Task: estimate the rev-vdW-DF2 result for TaMo2Se4S2 (Cm).
Answer: density of states within about 0.4 eV of the Fermi level 0.381 states/eV per atom and energy of mixing from TaMo2Se6 and TaMo2S6 in the Cm structure -2.921 meV/atom

Q: What does PBEsol+DMFT give for a neutral Mg vacancy (V_Mg) (site 1 of 2) in Mg5CuNi2O8 (P4/mmm, no. 123) (32-site supercell)?
A: The largest lasting moment of a d shell in the paramagnet is 1.861 μB and the largest instantaneous moment of a d shell is 1.895 μB.

Q: What does PBEsol give for IrNi6Cu5 (Immm, no. 71)?
A: The lattice constant a is 3.533 Å, the lattice constant b is 7.075 Å, the lattice constant c is 10.63 Å, the density is 10.78 g/cm³, the mean distance to the nearest neighbour is 2.476 Å and the mean distance from Cu to its 12 nearest neighbours is 2.500 Å.

Task: estimate the PET-MAD-S 1.6 (machine-learned potential) result for MgTl2SiSe4 (I-42m).
Answer: shear modulus (Hill average) 11.11 GPa, Young's modulus (Hill average) 29.39 GPa, elastic constant C11 44.14 GPa, elastic constant C12 16.32 GPa, elastic constant C13 14.48 GPa and elastic constant C33 75.47 GPa

Task: estimate the r2SCAN result for a neutral F vacancy (V_F) (site 2 of 6) in AuSb2F12 (P-1, no. 2) (30-atom supercell, elemental reference states) (remark: doubtful: it includes the strain energy of another functional's geometry).
Answer: formation energy 2.66 eV

Q: What does optPBE-vdW give for the (010) facet of GeS2 (Fdd2, no. 43) (20.7 Å thick)?
A: The calculated smallest direct gap is 1.659 eV.

Q: What does BEEF-vdW give for a (010) film of PbO2 (about 15 Å thick, with S for the outermost O)?
A: The density of states within about 0.2 eV of the Fermi level is 0.126 states/eV per atom.

Q: What does HSE06 give for the (100) facet of BaCdAsF (P4/nmm, no. 129) (10.9 Å thick)?
A: The electron affinity is 2.48 eV.

Task: estimate the HSE06 result for the (11-20) surface of Pb2CdSTe2 (P-3m1) (4.3 Å film).
Answer: electron affinity 3.55 eV

Task: estimate the r2SCAN result for a Ga dopant on a Sn site (Ga_Sn) in Ag6SnSb (P4/mmm, no. 123) (on 1 of 4 sublattice sites) (remark: doubtful).
Answer: substitution energy 0.04 eV

Task: estimate the PET-MAD-S 1.6 (machine-learned potential) result for a P dopant on a Si site (P_Si) (site 1 of 7) in Sn4Ge5Si7 (Cm, no. 8) (on 1 of 14 sublattice sites).
Answer: substitution energy 0.01 eV

Task: estimate the PBEsol result for the (100) surface of CaAuGa (Imm2) (6.7 Å film).
Answer: surface energy 1.08 J/m²

Q: What does r2SCAN give for Ga5PAs4 (Imm2, no. 44)?
A: The hole mass (harmonic mean over directions) is 0.172 m_e.

Task: estimate the r2SCAN result for a W dopant on a Ti site (W_Ti) in Hf2Nb2TiC5 (R3m, no. 160) (on 1 of 4 sublattice sites).
Answer: substitution energy 1.79 eV

Task: estimate the PBEsol+SOC result for Sc3Zn4Sn2 (P-62m, no. 189).
Answer: density of states within about 0.4 eV of the Fermi level 0.470 states/eV per atom

Experiment gives Al2O3 (phase not stated) a mean surface energy of 0.905 J/m² (face).
Q: What does rigid-ion Morse (force field) give for the (100) facet of theta-Al2O3 (11.5 Å thick)?
A: The surface energy is 1.72 J/m².

Q: What does r2SCAN give for an Ir dopant on a Ru site (Ir_Ru) in SrRu2P2 (I4/mmm, no. 139) (on 1 of 10 sublattice sites)?
A: The density of states within about 0.4 eV of the Fermi level is 0.311 states/eV per atom.

Task: estimate the rev-vdW-DF2 result for an Ag dopant on a Mg site (Ag_Mg) in MgTa3B8 (P6/mmm, no. 191) (on 1 of 4 sublattice sites).
Answer: density of states within about 0.4 eV of the Fermi level 0.256 states/eV per atom

Q: What does LDA give for Sc5ZrN6 (C2/m)?
A: The density of states within about 0.4 eV of the Fermi level is 0.124 states/eV per atom.

Q: What does optB88-vdW give for the (001) facet of Na3Ca2TaO6 (Fddd, no. 70) (14.6 Å thick)?
A: The ionization energy is 3.89 eV.

Task: estimate the r2SCAN result for an Au dopant on a Cr site (Au_Cr) in TaCr2 (Fd-3m, no. 227) (on 1 of 16 sublattice sites).
Answer: lattice constant a 6.934 Å, mean distance from the doped site to its 6 nearest neighbours 2.584 Å and change in volume per atom 1.729 %

Q: What does MACE-MPA-0+D3(BJ) (machine-learned potential) give for a neutral Co vacancy (V_Co) (11-fold site) in Hf2Co12Si7 (P-6, no. 174) (42-atom supercell, elemental reference states)?
A: The formation energy is 1.46 eV.

Q: What does HSE06 give for a neutral C interstitial in MoN (Pm-3m) (24-atom cell, Mo-rich) (remark: doubtful: it includes the strain energy of another functional's geometry)?
A: The formation energy is 0.32 eV.

Q: What does HSE12 give for a two-dimensional crystal of ZrSnTe4 (Cmc21, no. 36) (1 layer thick)?
A: The calculated band gap is 1.44 eV.

Q: What does HISS give for the (11-20) surface of CdHgZn3Te5 (R3m) (4.4 Å film)?
A: The calculated band gap is 3.01 eV.

Q: What does PBEsol+DMFT give for a Bi dopant on a Ni site (Bi_Ni) in spinel Ni2GeO4 (on 1 of 8 sublattice sites)?
A: The largest lasting moment of a d shell in the paramagnet is 1.888 μB and the largest instantaneous moment of a d shell is 1.922 μB.

Q: What does HSE06 give for a neutral Ga antisite on the Co site (Ga_Co) in Y2Co2Ga (P4/mbm, no. 127) (30-atom supercell, elemental reference states) (remark: doubtful: it includes the strain energy of another functional's geometry)?
A: The formation energy is -0.85 eV.

Q: What does LDA give for a two-dimensional crystal of SiSe2 (P-4m2, no. 115) (2L)?
A: The ionization energy is 4.61 eV.

Q: What does HSE06 give for the (100) facet of CoPt2Ni (I4/mmm, no. 139) (9.4 Å thick) (remark: doubtful: it includes the strain energy of another functional's geometry)?
A: The surface energy is 1.95 J/m².

Q: What does HSE06 give for a neutral Se antisite on the S site (Se_S) in Cs4SSe (R-3m, no. 166) (24-site supercell)?
A: The calculated widest gap near the Fermi level is 2.732 eV and the calculated gap between filled and empty levels is 2.732 eV.

Q: What does r²SCAN+SOC give for a neutral Sb vacancy (next to 2 Ir and 8 Zr) in Zr10IrSb5 (C2) (32-atom cell)?
A: The density of states within about 0.4 eV of the Fermi level is 0.809 states/eV per atom.

Q: What does SCAN+rVV10 give for the (10-10) facet of YScPt (P-62m, no. 189) (18.3 Å thick) (remark: doubtful: it includes the strain energy of another functional's geometry)?
A: The surface energy is 1.50 J/m².